With r2SCAN+rVV10, we obtain for the neutral Se vacancy (next to 3 W) in WMoSe2Te2 [P3m1, No. 156] (24-atom cell, from the pure elements) (remark: doubtful: it includes the strain energy of another functional's geometry) a formation enthalpy of 3.63 eV.
Calculations on NiCu5 (100) [C2/m, No. 12] (18.4 Å film) with EAM (force field) yield a surface energy per unit area of 1.46 J m⁻².
Calculations on Hf2Ti3N5 (001) [Immm, No. 71] (22.9 Å film) with PET-OMAD-S (machine-learned potential) yield a surface energy per unit area of 2.80 J m⁻².
With r²SCAN, we obtain for VCoB2 [I-4m2, No. 119] an enthalpy of formation of -0.58 eV atom⁻¹.
Calculations on GeC7 [P-43m, No. 215] with SevenNet-0 (machine-learned potential) yield a shear sound speed (polycrystalline) of 6.590 km s⁻¹ and a Debye temperature from elastic constants of 1142 K.
Calculations on a neutral Ga vacancy (site 5 of 5) in Ga5AlN3P3 [P3m1] (48-atom cell, from the pure elements) with PBE+D3(BJ) (remark: doubtful: it includes the strain energy of another functional's geometry) yield a formation enthalpy of 4.55 eV.
With PBEsol, we obtain for Ag2SnTe3 [Imm2] an enthalpy of formation of -0.08 eV atom⁻¹.
With LDA, we obtain for ScRuGe (10-10) [P-62m, No. 189] (17.8 Å film) a surface energy per unit area of 2.33 J m⁻².
With HSE03, we obtain for GeSi2N4 (010) [P2_1/m, No. 11] (7.4 Å film) a conduction band minimum below the vacuum level of 4.50 eV.
With PBEsol, we obtain for PdNiSi2 (010) [Pmmn, No. 59] (6.6 Å film) a surface energy per unit area of 1.55 J m⁻².
Calculations on a 2D sheet of PbMnCl2I2 [P2/m, No. 10] (2 layers) with PBE yield a maximum local spin moment of 4.378 Bohr magnetons.
Calculations on the neutral Pd vacancy (4-fold site) in SrPd2As2 [P4/nmm, No. 129] (30-atom cell, from the pure elements) with PBE yield a formation enthalpy of 1.10 eV.
With PBEsol, we obtain for neutral F at an interstitial site in ZnWO4 [P2/c, No. 13] (24-atom cell) a maximum host-atom displacement Δr_max of 0.724 Å.
With PBEsol, we obtain for a 2D sheet of TaSeTe [R3m, No. 160] (2 layers) (remark: doubtful) a vacuum work function of 5.29 eV.
Calculations on a 2D sheet of TiSn2S4Se2 [Cm, No. 8] (1 layer) with rVV10 (remark: doubtful) yield a VBM depth below vacuum of 6.09 eV.
With PBEsol, we obtain for a (110) film of CoSi2 (about 9 Å thick) an a-axis lattice constant of 3.756 Å, a b-axis length of 5.312 Å, an average nearest-neighbor distance ⟨d_NN⟩ of 2.292 Å and an out-of-plane distance between the outermost atoms of 7.567 Å.